orthorhombic Bi₂CuO₄ (copper bismuth oxide) [Pnnm], bands: r2scan / constrained RPA (on r²SCAN's bands without spin) / U_cRPA (frontier d bands): 2.6 eV / U/W for the frontier d manifold in the constrained random-phase approximation: 4.21 / ratio (cost of electron transfer between two ions)/(orbital broadening by hopping): 4.22
MnB2O4 [I-4] / constrained RPA (on PBEsol's bands without spin) / U_cRPA (frontier d bands): 5.4 eV / Hund's exchange J_H of the frontier d bands from constrained RPA: 0.53 eV / U/W for the frontier d manifold in the constrained random-phase approximation: 3.63 / ratio (cost of electron transfer between two ions)/(orbital broadening by hopping): 11.08